Computed values

## HfO2 (Pca21), vacancy of O, on the O site with 4 Hf neighbours at a mean 2.18 Å, net spin 0 μB at charge 0 and 1 μB at charge -1
HISS results
offset ΔQ of the potential energy curve minima for charge states 0 and -1: 2.68 amu^½ Å
max. atomic displacement, 0/-1: 0.15 Å

## elemental silicon (Si), Mo_Si, spin magnetic moments of 2 and 1 μB in charge states 0 and -1, respectively
DD-r²SCAN results
offset ΔQ of the potential energy curve minima for charge states 0 and -1: 0.64 amu^½ Å
max. atomic displacement, 0/-1: 0.04 Å

## β-Si3N4 (P63/m), Hf on Si's site, net spin 0 μB at charge 0 and 1 μB at charge -1
DFT-HSE06 results
offset ΔQ of the potential energy curve minima for charge states 0 and -1: 2.40 amu^½ Å
max. atomic displacement, 0/-1: 0.15 Å